SnSi2C3 (space group Imm2), N_{C} center (4-fold site), on 1 of 15 sublattice sites; PBE; substitution energy E_sub -0.6 eV
Hf4C3N (space group Pm-3m), neutral N vacancy, 32-atom cell, from the pure elements; SCAN (remark: doubtful: it includes the strain energy of another functional's geometry); defect formation energy 4.3 eV
Fe4AlGeO8 (space group F-43m); r2SCAN; net magnetic moment μ 1.2 Bohr magnetons per atom
In4SbP3 (space group P-43m), neutral P-on-Sb antisite, 32-atom cell; r2SCAN; calculated widest gap in the density of states around EF 0.483 eV; calculated energy of the lowest unoccupied state relative to the highest occupied state 0.483 eV